Simulation summary

We ran harmonic transition-state theory on rev-vdW-DF2 on the surface reaction SiCl4* → SiCl3* + Cl* on silicon-terminated NbSi2(10-12) precovered with 3.3 N(CH3)2/nm² (A = 1.53 nm²) (remark: this method missed its lab check on clean surfaces' barriers; the search may have missed a lower arrangement of the layer; may be too fast, as any rise to the separated fragments isn't counted) and found that its lg(k_fwd/s⁻¹) at 200 °C is 2.4, its lg(k_fwd/s⁻¹) at 300 °C is 4.1, its lg(k_fwd/s⁻¹) at 400 °C is 5.3 and its decadic logarithm of the reactive sticking coefficient at 300 °C in the absence of blocking by the layer is -8.0.
We ran r2SCAN on Zn2SnO4 (P4122) with substitutional Ti_Zn on 3.12% of Zn sites, 7.7×10²⁰ /cm³ (charge-neutral periodic doping, site bonded to 6 oxygen atoms, cell fixed to the undoped r2SCAN lattice, no spin-orbit interaction) (remark: not checked against measurements) and found that its mean energy of the second-lowest minority-spin Ti d level in the conduction band above the valence band edge is 5.18 eV, its E_min − E_VBM of the second-lowest minority-spin Ti d level in the conduction band is 5.02 eV, its top of the second-lowest minority-channel Ti d-like state in the conduction band above the VB edge is 5.46 eV, its occupied fraction of the second-lowest minority-spin Ti d-like level in the CB is 0.0 % and its Ti share of the second-lowest minority-spin Ti d level in the conduction band is 40 %.
We ran r2SCAN on the Cd_Zr defect in cubic ZrN (space group Fm-3m, no. 225) and found that its Bader charge on Cd is 1.06 e, its local magnetic moment on Cd is 0 Bohr magnetons, its relaxation volume is 2.5 Å^3 and its closest Cd-N contact is 2.36 angstrom.
When the reaction RuCp2(g) + 17/7 Al(CH3)3(g) → RuAl(s) + 10/7 Al(CH3)2Cp(g) + CpH(g) + 1/2 H2(g) + 16/7 CH4(g) is calculated with ωB97M-V with measured sublimation enthalpies and rev-vdW-DF2's formation energy of the solid (remark: this method missed its lab check), the enthalpy of reaction at 298 K is -1.73 eV.
When nickel replacing tantalum at the pure edge (1/2)⟨111⟩ dislocation in cubic Ta (space group Im-3m, no. 229) (slip vector 1/2⟨111⟩ on (110), line sense along ⟨112⟩, one defect per 8.0 Å of dislocation length) is calculated with PBEsol (remark: the same calculation in r2SCAN missed its lab check), the dislocation binding energy Eb (Eb > 0 means attraction) is 0.88 eV.
When thermal ALD of TiSi2 on Si/Ti-terminated C54-TiSi2(131) (axes a < b < c) from TiBr4, then SiH4, then H2 (doses: 10 Pa for 2 s then 100 Pa for 10 s then 100 Pa for 10 s, with 5 s purges) is calculated with a mean-field microkinetic model on optB88-vdW//rev-vdW-DF2 (worse than guessing on published processes) (remark: this model missed its lab check; some by-products' volatility is assumed; saturation is unsure, as dense layers rebuild the surface; no growth of TiSi2; that may be false, as this functional puts deposition too far uphill), the net per-cycle Si growth at 100 °C is 0.00 atoms/nm², the net per-cycle Ti growth at 100 °C is 0.00 atoms/nm², the net per-cycle Si growth at 200 °C is 0.00 atoms/nm², the net per-cycle Ti growth at 200 °C is 0.00 atoms/nm², the net per-cycle Si growth at 300 °C is 0.00 atoms/nm² and the net per-cycle Ti growth at 300 °C is 0.00 atoms/nm².
We ran rev-vdW-DF2 on Ir(100) with adsorbed SiHOC(CF3)(CHC(CF3)(O)) and found that its net charge of the adsorbed species by Bader analysis is 0.06 e, its adsorbate-induced work function change, one adsorbate per 1.86 nm² is 0.10 eV and its largest harmonic frequency of the adsorbed species is 3060 cm-1.
When a Si vacancy plus 2 H atoms near the interface of Si4O5N2 on an Si(001) substrate (located in Si, interface 1 at a distance of 1.0 Å) is calculated with HSE06 (remark: one site in one model; this method missed its lab check), the Fermi-contact term A_iso for Si-29, atom of highest spin density, q = -1 is -393.9 MHz.
When O vacancy decorated with 2 F atoms near the amorphous SiO2/amorphous InGaZnO4 interface (2.2 Å from interface 2 on the amorphous InGaZnO4 side) is calculated with r2SCAN (remark: one site in one model; the defect moves or rebonds away from this site; an unsure charge correction; a lower structure may be missing; not checked against measurements), the interstitial-F binding energy (positive if bound) relative to 2 separate F_i 5.1 Å into amorphous InGaZnO4, Fermi energy at the a-InGaZnO4 VBM is 2.34 eV.
When Mo on Al's site in α-Al2O3 (space group R-3c) (net spin 2 μB at charge +1 and 3 μB at charge 0) is calculated with HISS (remark: this method missed its lab check), the donor level (+/0) above Ev is 3.90 eV and the donor level (+/0) below Ec is 5.55 eV.
We ran r²SCAN-D4/SMD//B3LYP-D4 on Sc–O bond cleavage in ScF2(H2O)-OSc(OH)2(H2O) (a cluster model of Sc2O3) by H2O2 in aqueous solution with the reagent's O–O bond left intact (3 additional explicit waters, etchant concentration 1 mol L⁻¹, via initial coordination of the entering ligand to the metal, not the lowest route located) (remark: this method missed its lab check; the metal has fewer neighbors than in many solids, so may react far more easily than its film; the metal may hold too few waters; ωB97M-V's barriers on metals are below measured ones; forms with a further bridge, which can be much lower, were left out) and found that its maximum Gibbs energy rise from the reactants or any minimum to a later transition state at 25 °C is 50.1 kJ mol⁻¹.
We ran LC-ωPBE-D3(BJ)/SMD//B3LYP-D4 on the aqueous F⁻ etching step breaking the Si-O bond of Si(CH2Cl)(CH3)2-OSiH3 (silylated oxide or low-k film cluster model) (1 M etchant, 3 more waters treated explicitly, associative channel) (remark: this method missed its lab check; the change with temperature is unreliable) and found that its base-10 logarithm of the per-bond Eyring rate in s⁻¹ at 80 °C and an etchant concentration of 1 mol L⁻¹ is -2.7.